Simulation summary

HSE06@PBE predicts that a two-dimensional crystal of monoclinic Bi2Sb2S3Te3 (Cm, no. 8) (1 monolayer) has an electron affinity of 4.33 eV.
PBEsol predicts that orthorhombic Ba4SrCdO6 (Pmmm, no. 47) has an avg. distance from Ba to its 6 NNs of 2.699 Å.
PBE+D3(BJ) gives a nitrogen-for-sulfur substitution (site 1 of 5) in triclinic Hf2Sn2Se3S5 (P1, no. 1) (1 in every 10 substituted) (remark: doubtful) a total spin magnetic moment of the cell of 0.239 Bohr magnetons and a maximum atom-resolved spin moment of 0.057 Bohr magnetons.
PBEsol predicts that a phosphorus-for-selenium substitution in orthorhombic zinc(II) selenide (Imm2, no. 44) (biaxial ε∥ = -0.75% on (110), doping level 1/16) has a substitution energy E_sub of 1.76 eV.
r²SCAN predicts that the (010) surface of monoclinic Ti2CN (C2/m, no. 12) (film thickness 6.0 Å) has a surface energy of 3.40 J m⁻².
PET-MAD-S 1.6 (machine-learned potential) predicts that Ti substituting for Ta in Ta2O5 (Cmmm) (under +0.8% of biaxial strain in the (001) plane, 1 in 12) has a substitution energy E_sub of 1.37 eV.
LDA gives the (001) surface of monoclinic lead metagermanate (C2/m, no. 12) (film thickness 13.4 Å) an electron affinity of 4.48 eV.
PBE predicts that the (001) surface of marcasite lithium superoxide (film thickness 6.6 Å) has an electronic density of states near the Fermi level (within about 0.2 eV) of 0.797 states/eV per atom.
PET-OMAD-S (machine-learned potential) gives AuBe (P213) a ΔHf of -0.21 eV/atom.
HSE06 predicts that triclinic Na2H6SeSO10 (P1, no. 1) has a theoretical width of the largest electronic gap close to EF of 6.141 eV and a theoretical E_LUMO − E_HOMO of 6.141 eV.
rev-vdW-DF2 predicts that a two-dimensional crystal of trigonal Ge2Al2S5 (P-3m1, no. 164) (1 monolayer) has an ionization energy of 5.64 eV.
HSE06@PBE predicts that a sheet of 3R-WS2 (R3m) (1 layer) has a theoretical minimum direct energy gap of 2.411 eV. In experiments on bulk WS2 (3R, R3m), the smallest direct gap is 2.06 eV (77 K, A exciton transition energy, exciton binding not added).